First-principles data

crystal, symmetry, measured, functional, result
C₂H₁₂N₆O₆S₂Zn, #43, -, r²SCAN+rVV10, modulus of rigidity 10.3 GPa; Young's modulus 27.9 GPa; transverse contraction ratio 0.35; ρ 1.91 g/cm³; bulk modulus −V(∂P/∂V) 30.8 GPa; AU 1.3
RhZr₄Mg, #123, -, r²SCAN, Vzz at the Mg nucleus -0.39 ×10²¹ V/m²; asymmetry parameter of the electric field gradient at Mg 0.00; size of the Mg NMR quadrupolar coupling CQ 1.88 MHz; position of the highest-frequency peak in the magnesium NQR spectrum 0.564 MHz; Vzz at the Rh nucleus -4.42 ×10²¹ V/m²; asymmetry parameter of the electric field gradient at Rh 0.00
LiGd2AsS2, Immm, -, HSE, calculated lowest direct bandgap 1.70 eV
GaCd₂AgSe₄, #8, GaCd2AgSe4 (orthorhombic wurtzite superstructure): density = 5.763 g/cm³ (calculated from lattice parameters), r²SCAN+rVV10, modulus of rigidity 14.2 GPa; Young's modulus 38.9 GPa; transverse contraction ratio 0.37; ρ 5.64 g/cm³; bulk modulus −V(∂P/∂V) 50.8 GPa; AU 0.39
Pu₂CeNa₃S₆, #12, -, r²SCAN, μ_0M_s 0.44 T
PuIn₂O₆, #136, -, r²SCAN, calculated lowest direct bandgap 0.94 eV; calculated band gap with SOC 0.61 eV
InTlNa₂I₆, #146, -, r²SCAN+rVV10, shortest In–I distance 2.93 Å; shortest Na–I distance 3.13 Å; shortest Tl–I distance 3.34 Å
Ba2Pt, Fm-3m, -, r²SCAN, real dielectric function ε1(633 nm) -4.3; Im(ε) at 633 nm 3.8